Computed values

When the reaction Si-O + HF → Si-F + H-O of one molecule with one Si-O bond in a-Y2Si2O7 (at one 1.67 Å bond picked as typical, with the attacked Si bonded to 4 O, and the leaving O to 2 Si at an angle of 123° to the bond, with the molecule beside it, before it reacts) is calculated with r²SCAN+rVV10 (remark: a learned potential made the glass), the q_Bader(attacked Si) is 3.22 e, the Bader effective charge of the departing O atom is -1.65 e, the Bader charge on the F atom of the molecule is -0.82 e and the Bader charge q(H) of the transferred atom is 0.73 e.
When the reaction Si-C + HBr → Si-Br + H-C of one molecule with one Si-C bond in non-crystalline silicon oxycarbide containing 9 atom % C but no H (simulation cell Si42C10O64) (at one 1.88 Å bond picked for a low transition state, with the attacked Si bonded to 2 O and 2 C, and the leaving C to 4 Si at angles of 87°, 109° and 139° to the bond, with the molecule beside it, before it reacts) is calculated with r²SCAN+rVV10 (remark: the glass is a bond-switching model), the q_Bader(attacked Si) is 3.02 e, the Bader effective charge of the departing C atom is -2.75 e, the Bader charge on the Br atom of the molecule is -0.17 e and the Bader charge q(H) of the transferred atom is 0.18 e.
When the reaction Si-N + CH3OH → Si-OCH3 + H-N of one molecule with one Si-N bond in a-Si2N2O (at one 1.74 Å bond picked for a low product, with the attacked Si bonded to 1 O and 3 N, and the leaving N to 3 Si at angles of 115° and 121° to the bond, at the transition state) is calculated with r²SCAN+rVV10 (remark: a learned potential made the glass; the attacked bond doesn't fully break), the q_Bader(attacked Si) is 3.14 e, the Bader effective charge of the departing N atom is -2.15 e, the Bader charge on the O atom of the molecule is -1.36 e and the Bader charge q(H) of the transferred atom is 0.56 e.
When the reaction Si-C + HCl → Si-Cl + H-C of one molecule with one Si-C bond in amorphous SiOCN with 11% H (modelled as Si40O40N18C10H14) (at one 1.88 Å bond picked as typical, with the attacked Si bonded to 2 O and 2 C, and the leaving C to 2 H and 2 Si at angles of 106°, 107° and 120° to the bond, at the transition state) is calculated with r²SCAN+rVV10 (remark: the glass is a bond-switching model), the q_Bader(attacked Si) is 2.95 e, the Bader effective charge of the departing C atom is -1.23 e, the Bader charge on the Cl atom of the molecule is -0.62 e and the Bader charge q(H) of the transferred atom is 0.23 e.
We ran r²SCAN+rVV10 on the reaction Si-H + H2S → Si-SH + H2 of one molecule with one Si-H bond in non-crystalline SiC hydrogenated to 42 at.% H (cell formula Si40C44H60) (at one 1.51 Å bond picked as typical, with the attacked Si bonded to 1 H and 3 C, and the leaving H to 1 Si, before the molecule comes) (remark: the glass is a bond-switching model) and found that its q_Bader(attacked Si) is 2.76 e and its Bader effective charge of the departing H atom is -0.67 e.
When the reaction Si-O + NH3 → Si-NH2 + H-O of one molecule with one Si-O bond in amorphous Zn2SiO4 (at one 1.65 Å bond picked for a low product, with the attacked Si bonded to 4 O, and the leaving O to 1 Si and 2 Zn at angles of 119° and 123° to the bond, in the product) is calculated with r²SCAN+rVV10 (remark: a learned potential made the glass; other bonds change too), the q_Bader(attacked Si) is 3.19 e, the Bader effective charge of the departing O atom is -1.27 e, the Bader charge on the N atom of the molecule is -1.66 e and the Bader charge q(H) of the transferred atom is 0.62 e.
We ran r²SCAN+rVV10 on the reaction Si-O + NH3 → Si-NH2 + H-O of one molecule with one Si-O bond in a-ZrSiO4 (at one 1.64 Å bond picked for a low transition state, with the attacked Si bonded to 4 O, and the leaving O to 1 Si and 2 Zr at angles of 100° and 137° to the bond, before the molecule comes) (remark: a learned potential made the glass) and found that its q_Bader(attacked Si) is 3.23 e and its Bader effective charge of the departing O atom is -1.49 e.
When the reaction Si-O + CH3OH → Si-OCH3 + H-O of one molecule with one Si-O bond in organosilicate glass (SiCOH) with CH2 as a quarter of its bridges (modelled as Si32C16O48H32) (at one 1.62 Å bond picked as typical, with the attacked Si bonded to 4 O, and the leaving O to 2 Si at an angle of 128° to the bond, before the molecule comes) is calculated with r²SCAN+rVV10 (remark: the glass is a bond-switching model), the q_Bader(attacked Si) is 3.27 e and the Bader effective charge of the departing O atom is -1.64 e.
We ran r²SCAN+rVV10 on the reaction Si-O + HCl → Si-Cl + H-O of one molecule with one Si-O bond in a-HfSiO4 (at one 1.57 Å bond picked for a low transition state, with the attacked Si bonded to 4 O, and the leaving O to 1 Si and 1 Hf at an angle of 163° to the bond, before the molecule comes) (remark: a learned potential made the glass) and found that its q_Bader(attacked Si) is 3.24 e and its Bader effective charge of the departing O atom is -1.49 e.
When the reaction Si-H + HCl → Si-Cl + H2 of one molecule with one Si-H bond in hydrogenated amorphous silicon, with 10% H (modelled as H12Si108) (at one 1.5 Å bond picked as typical, with the attacked Si bonded to H at 1.50, Si at 2.38, Si at 2.39 and Si at 2.41 Å, and the leaving H to 1 Si, before the molecule comes) is calculated with r²SCAN+rVV10 (remark: a learned potential made the glass), the q_Bader(attacked Si) is 0.58 e and the Bader effective charge of the departing H atom is -0.64 e.
When the reaction Si-CH3 + CH3OH → Si-OCH3 + CH4 of one molecule with one Si-CH3 bond in porous organosilicate glass (SiCOH) with two methyl groups to three Si (modelled as Si27C18O45H54) (at one 1.84 Å bond picked for a low transition state, with the attacked Si bonded to 3 O and 1 C, and the leaving C to 3 H and 1 Si at angles of 111°, 111° and 112° to the bond, in the product) is calculated with r²SCAN+rVV10 (remark: the glass is a bond-switching model), the q_Bader(attacked Si) is 3.26 e and the Bader charge on the O atom of the molecule is -1.40 e.